First-principles data

PBEsol predicts that monoclinic Cu7 Pd3 (C2/m) (-2.4% uniaxial strain along [001]) has a D(E) averaged from about 0.2 eV below to about 0.2 eV above EF of 0.327 states/eV per atom, a total energy per atom referenced to zero strain of 4.911 meV/atom and a longitudinal stress in uniaxial tension (+) or compression (−) of -5.286 GPa.
PBEsol gives tetragonal Ag9 Au1 (P4/m) a D(E) averaged from about 0.2 eV below to about 0.2 eV above EF of 0.256 states/eV per atom.
vdW-DF3-opt1 gives hexagonal Ag2 Cu1 Sn3 Y3 (P-62m) a D(E) averaged from about 0.2 eV below to about 0.2 eV above EF of 0.633 states/eV per atom.
SOGGA11 predicts that monoclinic Hf2 Pt1 Si2 (C2/m) (on the lattice of Hf2NiSi2) has a D(E) averaged from about 0.2 eV below to about 0.2 eV above EF of 0.446 states/eV per atom.
optB88-vdW gives orthorhombic Mo5 Ti3 (Imm2) a D(E) averaged from about 0.2 eV below to about 0.2 eV above EF of 1.125 states/eV per atom.
WC gives cubic Ir2 Mn1 Sn1 (Fm-3m) (on the lattice of MnIr2Ga) a D(E) averaged from about 0.2 eV below to about 0.2 eV above EF of 0.706 states/eV per atom, a ⟨vF⟩ of 2.862 10⁵ m/s, a spin polarisation of the electronic states near the Fermi level of -27.08 % and a largest local spin magnetic moment μ_spin of 3.549 Bohr magnetons.
r2SCAN predicts that tetragonal Co4 Fe1 In5 (P4/mmm) has a D(E) averaged from about 0.2 eV below to about 0.2 eV above EF of 0.571 states/eV per atom, a spin polarisation of the electronic states near the Fermi level of -38.73 % and a largest local spin magnetic moment μ_spin of 2.881 Bohr magnetons.
PBEsol predicts that monoclinic Co1 In1 Ru4 (Pm) (on the lattice of CoInNi4) has a D(E) averaged from about 0.2 eV below to about 0.2 eV above EF of 1.058 states/eV per atom.
PBEsol gives monoclinic ordered Sn2.5Si0.5C2 (Cm) (at 16 GPa) a D(E) averaged from about 0.2 eV below to about 0.2 eV above EF of 0.307 states/eV per atom.
r2SCAN predicts that trigonal Al1 B2 P4 Sb1 (P3m1) has a D(E) averaged from about 0.2 eV below to about 0.2 eV above EF of 0.212 states/eV per atom.
r2SCAN gives TaNbCN (R-3m) (+1.2% uniaxial strain along [0001]) a D(E) averaged from about 0.2 eV below to about 0.2 eV above EF of 0.260 states/eV per atom, a total energy per atom referenced to zero strain of 1.906 meV/atom and a longitudinal stress in uniaxial tension (+) or compression (−) of 4.849 GPa.
r2SCAN+rVV10 gives tetragonal Mn2 Ni5 Sb1 (I4/mmm) a D(E) averaged from about 0.2 eV below to about 0.2 eV above EF of 0.528 states/eV per atom and a largest local spin magnetic moment μ_spin of 3.693 Bohr magnetons.
PBEsol predicts that tetragonal diiron carbide (I4/mcm) (at 8 GPa) has a D(E) averaged from about 0.2 eV below to about 0.2 eV above EF of 0.948 states/eV per atom, a spin polarisation of the electronic states near the Fermi level of -23.62 %, a largest local spin magnetic moment μ_spin of 1.534 Bohr magnetons, a magnetocrystalline anisotropy energy (MAE, easy axis positive) of -0.005 meV/atom, a Ku of -0.099 MJ/m³ and an orbital moment m_orb of the most strongly magnetic element of 0.023 Bohr magnetons.
r2SCAN+D3(BJ) predicts that Sn3TeS3Se2 (P3m1) (on the lattice of Pt3TeS3Se2) has a D(E) averaged from about 0.2 eV below to about 0.2 eV above EF of 0.119 states/eV per atom.
r2SCAN predicts that In2CoNiSn2 (R3m) (+1.6% biaxial strain in the (11-20) plane, other dimensions held) has a D(E) averaged from about 0.2 eV below to about 0.2 eV above EF of 0.572 states/eV per atom, a total energy per atom referenced to zero strain of 6.650 meV/atom and an average of the two in-plane principal stresses (tension taken as positive) of 3.380 GPa.
AM05 gives rhombohedral C2 N2 Nb1 Ti3 (R3m) a D(E) averaged from about 0.2 eV below to about 0.2 eV above EF of 0.367 states/eV per atom.
HSE06 predicts that tetragonal Cu3 Zn4 (I4/mmm) (remark: doubtful: it relaxed to a cell whose proportions differ from the given one's by over 8%) has a D(E) averaged from about 0.2 eV below to about 0.2 eV above EF of 0.191 states/eV per atom.
optPBE-vdW predicts that tetragonal Hf2 Mg2 Sc1 (I4/mmm) has a D(E) averaged from about 0.2 eV below to about 0.2 eV above EF of 0.916 states/eV per atom.
N12 gives monoclinic vanadium sesquioxide (C2/m) a D(E) averaged from about 0.2 eV below to about 0.2 eV above EF of 0.694 states/eV per atom.
rVV10+SOC gives SrRuAs (P4/nmm) a D(E) averaged from about 0.2 eV below to about 0.2 eV above EF of 0.669 states/eV per atom.
rev-vdW-DF2 predicts that trigonal Hf1 Te6 V1 W1 (P3m1) has a D(E) averaged from about 0.2 eV below to about 0.2 eV above EF of 0.529 states/eV per atom, a spin polarisation of the electronic states near the Fermi level of 38.59 % and a largest local spin magnetic moment μ_spin of 1.322 Bohr magnetons.
PBEsol gives B2 RuAl (Pm-3m) (-0.8% biaxial strain in the (110) plane) a D(E) averaged from about 0.2 eV below to about 0.2 eV above EF of 0.761 states/eV per atom, a ⟨vF⟩ of 5.749 10⁵ m/s, a total energy per atom referenced to zero strain of 2.321 meV/atom and an average of the two in-plane principal stresses (tension taken as positive) of -3.595 GPa.
HSE06 predicts that tetragonal Sn1 Ta1 Ti2 (P42/mmc) (+2% biaxial strain in the (001) plane) has a D(E) averaged from about 0.2 eV below to about 0.2 eV above EF of 1.154 states/eV per atom, a total energy per atom referenced to zero strain of 7.009 meV/atom and an average of the two in-plane principal stresses (tension taken as positive) of 3.658 GPa.
r2SCAN predicts that cubic platinum (Im-3m) has a D(E) averaged from about 0.2 eV below to about 0.2 eV above EF of 0.877 states/eV per atom and a ⟨vF⟩ of 7.550 10⁵ m/s.
r2SCAN+rVV10 predicts that tetragonal Cd1 Pd2 Y3 (P4/mmm) has a D(E) averaged from about 0.2 eV below to about 0.2 eV above EF of 0.609 states/eV per atom.
HSE06 gives orthorhombic ordered Ta0.5Nb0.5Pt4 (Cmmm) (remark: doubtful: the average over energy may be far from the value at the Fermi level itself, and can even change the other way) a D(E) averaged from about 0.2 eV below to about 0.2 eV above EF of 0.752 states/eV per atom.
PBEsol+SOC gives tetragonal Fe1 In1 Zr2 (P4/mmm) a D(E) averaged from about 0.2 eV below to about 0.2 eV above EF of 0.774 states/eV per atom, a largest local spin magnetic moment μ_spin of 1.088 Bohr magnetons and a magnitude of the largest atomic orbital magnetic moment of 0.026 Bohr magnetons.
TM predicts that orthorhombic Au5 Co1 Fe1 Pt1 (Pmm2) has a D(E) averaged from about 0.2 eV below to about 0.2 eV above EF of 0.546 states/eV per atom, a spin polarisation of the electronic states near the Fermi level of -52.32 % and a largest local spin magnetic moment μ_spin of 3.029 Bohr magnetons.
r2SCAN+D3(BJ) gives monoclinic Cu1 I6 Pt1 (C2/m) (remark: doubtful: the average over energy may be far from the value at the Fermi level itself, and can even change the other way) a D(E) averaged from about 0.2 eV below to about 0.2 eV above EF of 0.661 states/eV per atom.
r2SCAN predicts that tetragonal Mn1 Pd2 Pt1 (P4/mmm) has a D(E) averaged from about 0.2 eV below to about 0.2 eV above EF of 0.822 states/eV per atom, a spin polarisation of the electronic states near the Fermi level of -18.09 %, a polycrystalline shear modulus in the Voigt-Reuss-Hill approximation of 71.44 GPa, an E_VRH of 189.4 GPa, a C11 of 239.9 GPa and a C12 of 147.9 GPa.
PBEsol gives orthorhombic Ag1 Cu4 Ni2 (Imm2) a D(E) averaged from about 0.2 eV below to about 0.2 eV above EF of 0.560 states/eV per atom.
r2SCAN gives tetragonal ordered SrHf0.5Ti0.5Se3 (P4mm) (at 1 GPa) a D(E) averaged from about 0.2 eV below to about 0.2 eV above EF of 0.138 states/eV per atom.